Simulation summary

According to r²SCAN+rVV10, the reaction Cl* + H* → HCl(g) (recombinative desorption) at the two atoms of the upper terrace's last dimer (Si-Cl and Si-H) on otherwise clean Si(001)-2×1 with rebonded SB steps (4.73 nm² cell) (remark: other bonds change too; the steps were kept buckled, though a level form with spins is lower in some methods) has a zero-point vibrational contribution to the energy of reaction to the separated products of -0.08 eV.
At the r²SCAN+rVV10 level, the reaction Cl* + H* → HCl(g) (recombinative desorption) at facing atoms of two dimer rows (Ge-Cl and Ge-H) on clean Si(001)-(2×1) apart from the reaction site (periodic surface cell, 2.36 nm²) (remark: a state with two lone dangling bonds may have a lower, spin-polarized form) shows a zero-point vibrational contribution to the energy of reaction to the separated products of -0.07 eV.
At the r²SCAN+rVV10 level, the etch step *WO + *Cl → WOCl(g) (the W is an adatom, and takes Cl from the terrace) on W(110) with 0.9×10¹⁴ Cl/cm² on its terrace (1.13 nm^2 surface supercell) (remark: the open-shell product is less sure) shows a ΔZPE for the step to the separated products of -0.05 eV.
At the r²SCAN+rVV10 level, the reaction BH3(g) → BH2* + H* (dissociative adsorption) at two neighbouring top atoms (bare Si and bare Si) on 4H-polytype SiC(0001) otherwise covered by H (periodic surface cell, 0.98 nm²) (remark: its electronic state is in doubt) shows a zero-point vibrational contribution to the energy of reaction, with the separated reactants as the zero of energy and the product as the final state of 0.09 eV.